OFR2 run on inverse spinel magnesium indium oxide (space group Imma), Ge(In) (6-fold site), sublattice concentration 1/8 (remark: doubtful: it includes the strain energy of another functional's geometry) finished: substitutional energy = 0.6 eV
r²SCAN run on Au4PtY5 (101) (space group P4/mmm), d_slab = 10.4 Å finished: electron work function = 3.6 eV
BLYP run on Zr2Hf (10-10) (space group P6/mmm), d_slab = 8.6 Å (remark: doubtful: it includes the strain energy of another functional's geometry) finished: specific surface energy = 1.5 J/m^2
PBEsol run on ordered Hf0.5Ti0.5Zn (space group Fm-3m), neutral V(Hf), periodic cell with 32 atoms finished: near-Fermi-level density of states (DOS, window half-width ≈ 0.4 eV) = 0.799 states/eV per atom
rev-vdW-DF2 run on Mo2V2S3Se5 (space group Pm), Nb substituting for Mo (next to 4 S and 2 Se), 1 in 4 finished: near-Fermi-level density of states (DOS, window half-width ≈ 0.4 eV) = 0.610 states/eV per atom, spin polarization near the Fermi level = -1.15 %, cell spin magnetic moment = 0.504 Bohr magnetons, maximum local spin moment = 0.194 Bohr magnetons
LDA run on Ta3Sn (space group P4/mmm), neutral Sn-on-Ta antisite (site 1 of 2), 32-atom cell finished: near-Fermi-level density of states (DOS, window half-width ≈ 0.4 eV) = 0.694 states/eV per atom
HSE06 run on Ga3V (space group I4/mmm) finished: calculated band-gap energy = 0.0 eV
PET-OMat-S (machine-learned potential) run on AlIn6Sb7 (space group R3), neutral V(Sb) (site 3 of 3), 42-atom supercell, referenced to the pure elements finished: formation energy = 2.3 eV
HISS run on In2Ca4O (001) (space group I4_1/amd), d_slab = 13.7 Å finished: electron work function = 3.2 eV
HISS run on BiAgBaTe3 (010) (space group P2_1/m), d_slab = 9.0 Å finished: calculated smallest valence-to-conduction band gap at the same k-point = 1.865 eV
r²SCAN run on Cd4CaSr3P6 (space group Cm) finished: directional harmonic mean hole mass ⟨1/mh*⟩⁻¹ = 0.376 m₀, Sr2Cd2P3–Ca2Cd2P3 mixing energy (C2/m endmembers as reference) = 9.055 meV per atom
mTASK run on ordered NaSe0.25S0.75 (space group P3m1) finished: directional harmonic mean hole mass ⟨1/mh*⟩⁻¹ = 1.222 m₀